First-principles data

Within r2SCAN, a Ge(111) slab (16.6 Å film, hydrogen-capped) (remark: doubtful: it includes the strain energy of another functional's geometry) is found to have a surface energy relative to the bulk and H2 molecules of 0.282 J/m².